DFT results

1. Pb4SnPoS4 (space group R3m): r2SCAN+rVV10 average Bader volume per Pb atom 25.1 Å3, average Bader volume per Sn atom 24.2 Å3, average Bader volume per Po atom 39.0 Å3, average Bader volume per S atom 28.2 Å3
2. Hf2Ta2Ir (space group No. 139): DFT (r2SCAN) average Bader volume per Hf atom 14.2 Å3, average Bader volume per Ta atom 19.7 Å3, average Bader volume per Ir atom 23.9 Å3